DFT results

| Formula | System | Method | Remark | Energy relative to the polar orthorhombic Pca2_1 film [meV per formula unit] |
|---|---|---|---|---|
| Nd:HfO2 in the antipolar Pbca phase, 6.25 cation% Nd, with compensating V_O on 1.56% of O sites | epitaxial constraint: polar phase (001), biaxial strain 0%, orientation of lowest energy for this phase, 1 SQS, Hf30Nd2O63 | DFT-PBEsol | not checked against measurements | -10.9 |
| tetragonal (P42/nmc) ZrO2 with Ti on 12.5% of the cation sites | clamped to the polar phase's (111) plane at +2% biaxial strain, in its own lowest orientation, one quasi-random Zr28Ti4O64 cell | r2SCAN+rVV10 | this method missed its lab check; the polar phase is strongly distorted; the tetragonal cell is distorted, and is tetragonal only on average | 0.1 |
| Gd-doped tetragonal (P42/nmc) HfO2 with Gd on 6.25% of cation sites and compensating vacancies on 1.56% of O sites | epitaxial constraint: polar phase (001), biaxial strain -1%, orientation of lowest energy for this phase, 1 SQS, Hf30Gd2O63 | HSE06 on r2SCAN+rVV10 geometries | the same calculation in r2SCAN+rVV10 missed its lab check; the tetragonal cell is distorted, and is tetragonal only on average | 36.0 |
| Sc-doped tetragonal (P42/nmc) Hf0.5Zr0.5O2 with Sc on 12.5% of cation sites and compensating vacancies on 3.12% of O sites | epitaxial constraint: polar phase (001), biaxial strain 0%, orientation of lowest energy for this phase, 1 SQS, Hf14Zr14Sc4O62 | r2SCAN+rVV10 | this method missed its lab check | 12.4 |
| Sc-doped tetragonal (P42/nmc) HfO2 with Sc on 6.25% of cation sites and compensating vacancies on 1.56% of O sites | epitaxial constraint: polar phase (111), biaxial strain 0%, orientation of lowest energy for this phase, 1 SQS, Hf30Sc2O63 | r2SCAN+rVV10 | this method missed its lab check; the tetragonal cell is distorted, and is tetragonal only on average | 48.9 |
| Ce-doped antipolar orthorhombic Pbca ZrO2 with 6.25% of the cation sites occupied by Ce | epitaxial constraint: polar phase (111), biaxial strain +1%, orientation of lowest energy for this phase, 1 SQS, Zr30Ce2O64 | DFT (LDA) | not checked against measurements | -7.3 |
| Al-doped tetragonal (P42/nmc) ZrO2 with Al on 12.5% of cation sites and compensating vacancies on 3.12% of O sites | epitaxial constraint: polar phase (111), biaxial strain 0%, orientation of lowest energy for this phase, 1 SQS, Zr28Al4O62 | DFT-PBEsol | the same calculation in r2SCAN+rVV10 missed its lab check; the polar phase is strongly distorted; the tetragonal cell is distorted, and is tetragonal only on average | -28.4 |
| polar orthorhombic (Pca21) Hf0.5Zr0.5O2 with Ba on 3.12% of the cation sites and compensating vacancies on 1.56% of the O sites | clamped to the polar phase's (001) plane at -3% biaxial strain, in its own lowest orientation, one quasi-random Zr16Hf15BaO63 cell | DFT-PBEsol | not checked against measurements | -58.4 |
| In-doped tetragonal (P42/nmc) ZrO2 with In on 6.25% of cation sites and compensating vacancies on 1.56% of O sites | epitaxial constraint: polar phase (001), biaxial strain 0%, orientation of lowest energy for this phase, 1 SQS, Zr30In2O63 | DFT (LDA) | the same calculation in r2SCAN+rVV10 missed its lab check | 8.5 |
| Er:Hf0.5Zr0.5O2 in the antipolar Pbca phase, 6.25 cation% Er, with compensating V_O on 1.56% of O sites | epitaxial constraint: polar phase (111), biaxial strain -2%, orientation of lowest energy for this phase, 1 SQS, Hf15Zr15Er2O63 | DFT-r2SCAN | not checked against measurements | -10.6 |
| Sr:ZrO2 in the antipolar Pbca phase, 6.25 cation% Sr, with compensating V_O on 3.12% of O sites | epitaxial constraint: polar phase (001), biaxial strain 0%, orientation of lowest energy for this phase, 1 SQS, Zr30Sr2O62 | DFT-r2SCAN | not checked against measurements | -20.8 |
| polar Pca2₁ phase of Hf0.5Zr0.5O2 with 12.5 cat.% La and compensating vacancies on 3.12% of O sites | epitaxial constraint: polar phase (111), biaxial strain +2%, orientation of lowest energy for this phase, 1 SQS, Hf14Zr14La4O62 | HSE06 on r2SCAN+rVV10 geometries | not checked against measurements; the polar phase is strongly distorted; the best-oriented polar phase is strongly distorted | -4.5 |
| antipolar orthorhombic (Pbca) HfO2 with Ba on 6.25% of the cation sites and compensating vacancies on 3.12% of the O sites | clamped to the polar phase's (001) plane at -2% biaxial strain, in its own lowest orientation, one quasi-random Hf30Ba2O62 cell | DFT-r2SCAN | not checked against measurements | -52.1 |
| tetragonal (P42/nmc) ZrO2 with Be on 3.12% of the cation sites and compensating vacancies on 1.56% of the O sites | clamped to the polar phase's (001) plane at -2% biaxial strain, in its own lowest orientation, one quasi-random Zr31BeO63 cell | r2SCAN+rVV10 | this method missed its lab check | -21.9 |
| La-doped tetragonal (P42/nmc) HfO2 with La on 6.25% of cation sites and compensating vacancies on 1.56% of O sites | epitaxial constraint: polar phase (111), biaxial strain -2%, orientation of lowest energy for this phase, 1 SQS, Hf30La2O63 | r2SCAN+rVV10 | this method missed its lab check; the tetragonal cell is distorted, and is tetragonal only on average | 11.8 |
| tetragonal (P42/nmc) Hf0.5Zr0.5O2 with Y on 12.5% of the cation sites and compensating vacancies on 3.12% of the O sites | clamped to the polar phase's (111) plane at +2% biaxial strain, in its own lowest orientation, one quasi-random Hf14Zr14Y4O62 cell | HSE06 on r2SCAN+rVV10 geometries | the same calculation in r2SCAN+rVV10 missed its lab check; the polar phase is strongly distorted; the tetragonal cell is distorted, and is tetragonal only on average | -20.6 |
| antipolar orthorhombic (Pbca) ZrO2 with La on 6.25% of the cation sites and compensating vacancies on 1.56% of the O sites | clamped to the polar phase's (111) plane at +2% biaxial strain, in its own lowest orientation, one quasi-random Zr30La2O63 cell | HSE06 on r2SCAN+rVV10 geometries | not checked against measurements | 2.3 |